AlTi$_2$C (space group #194), Mo diffusing by the vacancy mechanism, occupying the Al lattice site, associated with a missing Al atom by r²SCAN → Bader charge on Mo in the most stable configuration -1.44 e, magnetic moment of the molybdenum atom in the minimum-energy configuration 0.02 μB, defect relaxation volume in the ground state -3.2 Å^3, nearest molybdenum-titanium separation in the lowest-energy state 2.76 Å, nearest molybdenum-aluminum separation in the lowest-energy state 2.79 Å
Mo atom inserted into amorphous Ti$_{47}$N$_{33}$O$_{20}$, largest-void insertion with ionic relaxation, mean of the per-site values by r²SCAN (remark: a learned potential made the glass) → Q$_B$(Mo) at the TS of the lowest-E$_a$ hop 0.77 e, V$_B$(Mo) at the TS of the lowest-E$_a$ hop 16.9 Å^3, atomic magnetic moment of Mo at the saddle of the minimum-barrier hop 0.2 μB, distance from Mo to its nearest atom at the easiest hop's saddle 1.99 Å
clean (110) surface of molybdenum, surface Mo atom (bonded to 10 Mo, and to Zn of the adsorbate; level with the adsorbate-free surface's top heavy atom; one of 3 alike) beside intact adsorbed ZnEt2, surface concentration Γ = 0.89 nm⁻² by r²SCAN on r²SCAN+rVV10 geometries (remark: at best metastable, as a reacted form is lower) → Bader effective charge of molybdenum in the ground state -0.02 e, q$_{Bader}$(Mo) with the core hole (hole charge included) -0.47 e
one Mo atom on free-standing pristine monolayer h-BN, at 6% biaxial tension, where it lands by r²SCAN+rVV10 → QTAIM charge of Mo 0.11 e, atomic moment of molybdenum by Hirshfeld analysis 5.59 μB, total magnetic moment 6 μB, minimum Mo–B separation 2.75 Å
a-Al$_2$O$_3$ (7.2 OH/nm²), Mo atom (in C8H25MoN4; bonded to 4 N, and to O of the surface) of reacted Mo(NMe2)4 (turned into C8H25MoN4 (with H from the slab, on O)), surface concentration Γ = 0.90 nm⁻² by r²SCAN on r²SCAN+rVV10 geometries (remark: one small patch, and a learned potential made the glass; the surface is metastable, as it has a lower form; other products may be lower) → Bader effective charge of molybdenum in the ground state 1.88 e, q$_{Bader}$(Mo) with the core hole (hole charge included) 1.67 e, extra electrons in the adsorbate's Bader volumes with the core hole relative to the ground state (overestimate of charge transfer) 0.18
fluorinated wurtzite ZnO(10-10), with 11.9 F per nm², Mo atom (in ClMoO2; bonded to 2 O and Cl, and to O and F of the surface) of reacted MoO2Cl2 (split into ClMoO2 (on F, O and Zn) and Cl (on Zn)), coverage 0.75 per nm² by r²SCAN on r²SCAN+rVV10 geometries (remark: the surface is metastable, as it has a lower form; other products may be lower) → Bader effective charge of molybdenum in the ground state 2.59 e
Nb$_2$N (space group #162), Mo diffusing by the vacancy mechanism, occupying the Nb lattice site, associated with a missing Nb atom by r²SCAN → Bader charge on Mo in the most stable configuration 0.39 e, magnetic moment of the molybdenum atom in the minimum-energy configuration 0.0 μB, defect relaxation volume in the ground state -6.1 Å^3, nearest molybdenum-nitrogen separation in the lowest-energy state 2.10 Å
Mo/a-Al$_2$O$_3$/Mo junction with (110)-oriented electrodes, Mo atom (bonded to 1 O at 2.08 Å, 9 Mo at 2.63 to 3.14 Å and 1 Al at 3.04 Å; in the electrode's outer plane) in a stack by r²SCAN (remark: one small model of the interface; the stack has a lower, rebuilt form) → Bader atomic charge Q$_B$(Mo) in the electronic ground state 0.23 e
pristine RuAl(110), Mo atom (bonded to O and 4 Cl, and to Al and Ru of the surface) of intact adsorbed MoOCl4, surface concentration Γ = 1.00 nm⁻² by r²SCAN on r²SCAN+rVV10 geometries (remark: at best metastable, as a reacted form is lower) → Bader effective charge of molybdenum in the ground state 1.26 e, q$_{Bader}$(Mo) with the core hole (hole charge included) 0.89 e, extra electrons in the adsorbate's Bader volumes with the core hole relative to the ground state (overestimate of charge transfer) 1.15
molybdenum in place of an tantalum atom in amorphous TaC, site average by r²SCAN (remark: a learned potential made the glass) → QTAIM charge of Mo 0.94 e, V$_B$(Mo) 14.6 Å^3, magnetic moment of Mo 0.0 μB, shortest Mo–X distance (X = any atom) 2.13 Å
Ru (space group #194), Mo solute atom at an Ru lattice site near the I2 SF on (0001) by r²SCAN → net atomic charge of Mo from Bader analysis, site nearest the fault plane 0.83 e, d$_{min}$(Mo–X) at the site nearest the fault plane, X = any neighboring atom 2.652 Å, Q$_{Bader}$(Mo), far from the fault 0.85 e, Mo nearest-neighbour distance far from the fault plane 2.649 Å, relaxation volume Ω$_{rel}$ in the bulk-like region distant from the fault 2.0 Å^3
extra Mo atom in organosilicate glass (SiCOH) with one methyl group to three Si, q = +1, average of the lowest-energy sites of the cells by r²SCAN (remark: the glass is a bond-switching model) → QTAIM charge of Mo 0.88 e, total magnetic moment 5 μB
β-Si3N4(0001) with 6.0 NH2 and 6.0 NH per nm², Mo atom (in C10H24MoN3; bonded to 3 N, and to N of the surface) of the adsorbed product of the step N-H* + Mo(NtBu)2(NMe2)2 → N-Mo(NtBu)2(NMe2)* + HNMe2, coverage 0.67 per nm² by r²SCAN on r²SCAN+rVV10 geometries (remark: the product may have lower forms) → Bader effective charge of molybdenum in the ground state 2.24 e, q$_{Bader}$(Mo) with the core hole (hole charge included) 1.88 e, extra electrons in the adsorbate's Bader volumes with the core hole relative to the ground state (overestimate of charge transfer) 0.33
2H-MoS$_2$, N–H defect pair (N$_{S}$–H$_{i}$), 2H polytype, at the measured lattice, charge 0, atom: Mo with 1 N at 2.09 Å and 5 S at 2.40 to 2.41 Å, 2.1 Å from the defect by r²SCAN → ground-state partial charge on molybdenum from Bader analysis 1.37 e, defect-induced change in the Bader charge on molybdenum 0.11 e
one molybdenum atom on an unsupported 1H-phase WS$_2$ monolayer with one sulfur vacancy on the upper side, adsorption from the upper side, relaxed by r²SCAN+rVV10 → QTAIM charge of Mo 0.54 e, atomic moment of molybdenum by Hirshfeld analysis 1.94 μB, total magnetic moment 2 μB, minimum Mo–W separation 2.63 Å
pristine MgO(100), Mo atom (bonded to 2 O and 2 Cl, and to O of the surface) of intact adsorbed MoO2Cl2, surface concentration Γ = 0.71 nm⁻² by r²SCAN on r²SCAN+rVV10 geometries (remark: a bond of the surface opens; less sure, as electrons probably drifted into a level that the hole pulls down) → q$_{Bader}$(Mo) with the core hole (hole charge included) 2.17 e, extra electrons in the adsorbate's Bader volumes with the core hole relative to the ground state (overestimate of charge transfer) 0.58
single Mo atom on unsupported 1H-phase MoSe$_2$ monolayer with one substitutional O at an upper-face Se site, adsorption from the upper side, relaxed by r²SCAN+rVV10 → QTAIM charge of Mo 0.90 e, atomic moment of molybdenum by Hirshfeld analysis 2.75 μB, total magnetic moment 4 μB, minimum Mo–O separation 2.11 Å, minimum Mo–Se separation 2.39 Å, shortest Mo-Mo distance 2.61 Å
an extra Mo atom in amorphous TiB2, relaxed from the largest voids, mean over sites by r²SCAN (remark: a learned potential made the glass) → Q$_B$(Mo) at the TS of the lowest-E$_a$ hop 0.54 e, V$_B$(Mo) at the TS of the lowest-E$_a$ hop 15.4 Å^3, atomic magnetic moment of Mo at the saddle of the minimum-barrier hop 0.0 μB, distance from Mo to its nearest atom at the easiest hop's saddle 2.13 Å
Si0.5Ge0.5(100), with OH on each dimer's Si and H on its Ge, on alternate sides of the row, Mo atom (in Cl2HMoO2; bonded to 2 O, H and 2 Cl, and to Ge of the surface) of reacted MoO2Cl2 (split into Cl2MoO (on Ge and H) and O (on Ge and Si)), coverage 0.82 per nm² by r²SCAN on r²SCAN+rVV10 geometries (remark: one random arrangement of the alloy; other products may be lower) → Bader effective charge of molybdenum in the ground state 1.88 e
Mo atom inserted into amorphous Ga$_2$O$_3$, q = +3, average of the lowest-energy sites of the cells by r²SCAN (remark: a learned potential made the glass) → QTAIM charge of Mo 2.02 e, total magnetic moment 3 μB
Mo atom inserted into amorphous Si$_4$O$_5$N$_2$, q = +1, average of the lowest-energy sites of the cells by r²SCAN (remark: a learned potential made the glass) → QTAIM charge of Mo 1.19 e, total magnetic moment 3 μB
one Mo atom on free-standing pristine monolayer 1H-MoTe2, where it lands by r²SCAN+rVV10 → QTAIM charge of Mo 0.37 e, atomic moment of molybdenum by Hirshfeld analysis 4.57 μB, total magnetic moment 6 μB, minimum Mo–Te separation 2.85 Å
clean (111) surface of rhodium, Mo atom (in Cl4Mo; bonded to 4 Cl, and to 3 Rh of the surface) of the adsorbed product of the step MoCl5 → MoCl4* + Cl*, surface concentration Γ = 1.01 nm⁻² by r²SCAN on r²SCAN+rVV10 geometries (remark: the product may have lower forms; may include a change of magnetic state) → q$_{Bader}$(Mo) with the core hole (hole charge included) 1.06 e, Mo atomic spin moment (core-hole state) 1.76 μB, extra electrons in the adsorbate's Bader volumes with the core hole relative to the ground state (overestimate of charge transfer) 1.17
an extra Mo atom in amorphous SiO2 with one OH group to six Si, charge +3, mean over cells' lowest sites by r²SCAN (remark: the glass is a bond-switching model) → QTAIM charge of Mo 2.01 e, total magnetic moment 3 μB
Al (space group #225), (111) cleavage through a layer of substitutional Mo on Al sites, Γ_Mo = 3.63 nm⁻² (1 per 4 primitive 2D cells), cell charge q = 0, cut between atomic planes spaced by 2.30 Å, post-cleavage state with Mo on the geometry-optimized surface by r²SCAN → q$_{Bader}$(Mo) -1.59 e, nearest Mo–Al separation 2.638 Å, height of molybdenum relative to the outermost substrate atom -0.27 Å
Si(100)-2×1 surface saturated with H–Si–Si–OH dimers, all oriented the same way within a row, Mo atom (in MoO2; bonded to 2 O, and to 2 O of the surface) of the adsorbed product of the step O-H* + O-MoO2Cl* → (O)2MoO2* + HCl (earlier: MoO2Cl2 binds at O-H and loses Cl as HCl), surface concentration Γ = 0.85 nm⁻² by r²SCAN on r²SCAN+rVV10 geometries (remark: the product may have lower forms; less sure, as electrons probably drifted into a level that the hole pulls down) → q$_{Bader}$(Mo) with the core hole (hole charge included) 2.31 e, extra electrons in the adsorbate's Bader volumes with the core hole relative to the ground state (overestimate of charge transfer) 0.83
Mo atom inserted into amorphous Ru$_{80}$P$_{20}$, largest-void insertion with ionic relaxation, mean of the per-site values by r²SCAN (remark: a learned potential made the glass) → Q$_B$(Mo), relaxed site 0.90 e, V$_B$(Mo), relaxed site 12.9 Å^3, Mo magnetic moment at the energy minimum 0.0 μB, nearest-neighbour distance from Mo at its equilibrium position 2.49 Å
single Mo atom on freestanding 1T-ZrS$_2$ monolayer with one S vacancy in the top S layer, adsorption from the upper side, relaxed by r²SCAN+rVV10 → QTAIM charge of Mo 0.16 e, atomic moment of molybdenum by Hirshfeld analysis 0.21 μB, total magnetic moment 0 μB, minimum Mo–S separation 2.33 Å, minimum Mo–Zr separation 2.83 Å
clean (111) surface of iridium, Mo atom (in F5Mo; bonded to 5 F, and to Ir of the surface) of the adsorbed product of the step MoF6 → MoF5* + F*, surface concentration Γ = 0.98 nm⁻² by r²SCAN on r²SCAN+rVV10 geometries (remark: the product may have lower forms) → Bader effective charge of molybdenum in the ground state 2.45 e, q$_{Bader}$(Mo) with the core hole (hole charge included) 2.01 e, extra electrons in the adsorbate's Bader volumes with the core hole relative to the ground state (overestimate of charge transfer) 1.24
one Mo atom on free-standing pristine graphene, at 2% biaxial tension, adsorbed state, relaxed by r²SCAN+rVV10 → QTAIM charge of Mo 0.28 e, minimum Mo–C separation 2.45 Å
extra Mo atom in PSG with P:Si = 1:8, q = 0, average of the lowest-energy sites of the cells by r²SCAN (remark: the glass is a bond-switching model) → QTAIM charge of Mo 2.04 e, total magnetic moment 0 μB
Ti2AlN (space group P63/mmc), Mo migration by the vacancy mechanism, on Al's site, paired with a vacancy of Al by r²SCAN → Bader charge on Mo in the most stable configuration -1.64 e, magnetic moment of the molybdenum atom in the minimum-energy configuration 0.02 μB, defect relaxation volume in the ground state -0.3 Å^3, nearest molybdenum-titanium separation in the lowest-energy state 2.80 Å, nearest molybdenum-aluminum separation in the lowest-energy state 2.92 Å